First-principles data

3C polytype of SiC (F-43m) with indium substituting for 3.7% of the carbon at a dopant density of 1.8×10²¹ cm⁻³, periodic neutral impurities, r2SCAN lattice of the undoped host, spin-orbit coupling neglected; r2SCAN (remark: not checked against measurements); calculated ⟨E⟩ − E_v of the minority-spin impurity band in the bandgap 1.37 eV; calculated low-energy edge of the spin-minority impurity band (IB) in the forbidden gap, measured from the VB top 0.94 eV; calculated top of the minority-spin in-gap impurity band relative to the VBM 2.39 eV; occupancy of the minority-spin in-gap impurity band 95 %; projection of the spin-down (minority) in-gap impurity band onto the In atom 34 %; weight of the minority-spin in-gap impurity band on the neighbors of In 29 %
cubic BN (F-43m) with C/(C+N) = 1.56% (1.3×10²¹ cm⁻³), without spin-orbit coupling, r2SCAN cell size and shape kept as before doping, periodically spaced neutral dopants, local point group 3m; r2SCAN (remark: not checked against measurements; another form is close in energy, and other methods may prefer it); calculated ⟨E⟩ − E_v of the minority-spin impurity band in the bandgap 0.58 eV; calculated low-energy edge of the spin-minority impurity band (IB) in the forbidden gap, measured from the VB top 0.30 eV; calculated top of the minority-spin in-gap impurity band relative to the VBM 0.82 eV; occupancy of the minority-spin in-gap impurity band 0.0 %; projection of the spin-down (minority) in-gap impurity band onto the C atom 25 %; weight of the minority-spin in-gap impurity band on the neighbors of C 20 %
silicon (space group Fd-3m) with a substitutional magnesium concentration of 1.5×10²¹ atoms/cm³ (3.12 at.%), periodic neutral impurities, r2SCAN lattice of the undoped host, spin-orbit coupling neglected; LAK on r2SCAN geometries (remark: not checked against measurements; its carriers are neither clearly free nor bound; the valence band edge is ill-defined); calculated ⟨E⟩ − E_v of the minority-spin impurity band in the bandgap 0.21 eV; calculated low-energy edge of the spin-minority impurity band (IB) in the forbidden gap, measured from the VB top -0.04 eV; calculated top of the minority-spin in-gap impurity band relative to the VBM 0.59 eV; occupancy of the minority-spin in-gap impurity band 43 %; projection of the spin-down (minority) in-gap impurity band onto the Mg atom 6 %; weight of the minority-spin in-gap impurity band on the neighbors of Mg 41 %
4H-SiC (P63mc) with Tl on 1.56% of the Si sites (7.6×10²⁰ cm⁻³), periodic array of neutral dopants, site beside 4 C (hexagonal), at the undoped r2SCAN lattice, site symmetry 3m, no spin-orbit coupling; LAK on r2SCAN geometries (remark: not checked against measurements; another form is close in energy, and other methods may prefer it; the valence band edge is ill-defined); calculated ⟨E⟩ − E_v of the minority-spin impurity band in the bandgap 0.21 eV; calculated low-energy edge of the spin-minority impurity band (IB) in the forbidden gap, measured from the VB top 0.00 eV; calculated top of the minority-spin in-gap impurity band relative to the VBM 0.41 eV; occupancy of the minority-spin in-gap impurity band 50 %; projection of the spin-down (minority) in-gap impurity band onto the Tl atom 15 %; weight of the minority-spin in-gap impurity band on the neighbors of Tl 32 %